Simulation summary

compound  space group  system  theory  remark  result
Cu2InAlTe4  I-4  In vacancy, in the growth that favours it most  r2SCAN+rVV10 with HSE06 band edges  further charges may be stable  formation energy ΔE_f with the Fermi level at the center of the bandgap 1.12 eV
Zr3InN  Cmcm  (010) surface, ending in half a plane of In over 2 Zr  r2SCAN meta-GGA  -  surface energy 1.8 J/m^2